Computed values

[r2SCAN+rVV10] AlHMe2 adsorbed on Ru(0001), with a full layer of H in fcc hollows, coverage 0.99 × 10¹⁴ cm⁻², molecular state (remark: a bond of the surface opens): length of the shortest adsorbate-to-surface Al-Ru bond = 2.70 Å, length of the shortest adsorbate-to-surface H-Ru bond = 1.67 Å, largest adsorption-induced change in Al-H bond length = 0.220 Å, largest adsorption-induced change in Al-C bond length = 0.021 Å
[rev-vdW-DF2] Al(C2H5)Cp adsorbed on Al-terminated RuAl(100): d(Al_ads–Ru_surf), shortest = 2.52 Å, minimum Al(ads)-Al(surf) bond distance = 2.54 Å, d(C_ads–Al_surf), shortest = 2.21 Å, d_max(Al-C) within the adsorbate = 2.15 Å, maximum C–C bond distance in the adsorbate = 1.61 Å